Calculated properties

When HgCd2MgS4 (P3m1) is calculated with GGA-PBEsol (remark: doubtful), the relative permittivity ε_r (electronic contribution, averaged over directions) is 6.592, the isotropic average of the lattice thermal conductivity tensor at room temperature is 4.253 W m⁻¹ K⁻¹, the κ_L perpendicular to c at room temperature is 5.362 W m⁻¹ K⁻¹, the isotopically pure lattice thermal conductivity κ_pure at room temperature, averaged over x, y and z is 4.367 W m⁻¹ K⁻¹ and the mean long-wavelength refractive index is 2.567.